Simulation summary

r²SCAN+rVV10 gives RbKSn2O3 (R-3m) a shear modulus of 26 GPa and a Young's modulus of 62 GPa.

DFT-r2SCAN predicts that GdBiO3 (R-3, #148) has a shear modulus of 36 GPa and a Young's modulus of 94 GPa.

DFT-r2SCAN predicts that YPdTl (P-62m) has a shear modulus of 29 GPa and a Young's modulus of 78 GPa.

r²SCAN+U gives BeGa2O4 (Pnma, #62) a shear modulus of 115 GPa and a Young's modulus of 293 GPa.

r²SCAN+rVV10 gives ordered BeSe0.75S0.25 (P-4m2, #115) a shear modulus of 60 GPa and a Young's modulus of 146 GPa.

DFT-r2SCAN gives LaPdBi (F-43m, #216) a shear modulus of 35 GPa and a Young's modulus of 90 GPa. Experiment gives LaPdBi (F-43m) a Young's modulus of 83 GPa (half-Heusler, polycrystal, PEM).

DFT-r2SCAN predicts that Sn3Te4 (Pm-3m, #221) has a shear modulus of 12 GPa and a Young's modulus of 32 GPa.

DFT-r2SCAN gives KBePO4 (Pna21) a shear modulus of 40 GPa and a Young's modulus of 98 GPa.

DFT-r2SCAN gives Ca2BiMnO6 (P2_1/c, #14) a shear modulus of 70 GPa and a Young's modulus of 181 GPa.

r²SCAN+U predicts that Sr2FeAl3O8 (P2_1, #4) has a shear modulus of 43 GPa and a Young's modulus of 108 GPa.

DFT-r2SCAN predicts that B2 ZrRu (Pm-3m, #221) has a shear modulus of 89 GPa and a Young's modulus of 231 GPa.

DFT-r2SCAN predicts that MgAl2GeN4 (I-42m, #121) has a shear modulus of 109 GPa and a Young's modulus of 275 GPa.

DFT-r2SCAN predicts that Sc3Te2Se2 (C2/m, #12) has a shear modulus of 34 GPa and a Young's modulus of 86 GPa.

r²SCAN+rVV10 predicts that Be2Si2AsP3 (C2, #5) has a shear modulus of 73 GPa and a Young's modulus of 176 GPa.

DFT-r2SCAN gives Sc2Cu3Si (P63/mmc) a shear modulus of 76 GPa and a Young's modulus of 189 GPa.

DFT-r2SCAN gives NbO(AsO4) (Pnma) a shear modulus of 41 GPa and a Young's modulus of 110 GPa.